Crystal  Space group  Functional  Magnetic moment [μ_B/atom]
trigonal Zr6ON  #163  r2SCAN meta-GGA  0.00
orthorhombic SnFe6Mn  #65  r2SCAN meta-GGA  2.48
orthorhombic ordered HgSe0.75S0.25  #31  r2SCAN meta-GGA  0.00
filled skutterudite Fe4NaSb12  -  r2SCAN meta-GGA  0.00